Calculated properties

Q: What does DD-PBE0 on HSE06 geometries give for substitutional aluminum neighboring substitutional sulfur in Ge-I (at the measured lattice, charge 0, spin 1/2, about C3v symmetry, nucleus: Ge with 3 Ge at 2.45 to 2.46 Å and 1 S at 2.51 Å, with the most spin, mean of 3 alike) (remark: the cell is far too small for this state; sensitive to the k-mesh; the isotropic part lacks core polarization)?
A: The a_iso(⁷³Ge) is -41.4 MHz and the anisotropic ⁷³Ge hyperfine coupling constant b (A∥ = a + 2b) is -4.68 MHz.